First-principles data

formula	space group	method	energy of formation [eV per atom]
Ba2FeO3	P2_1/c	r2SCAN+U	-2.44
CoBe	Pm-3m	r2SCAN meta-GGA	-0.17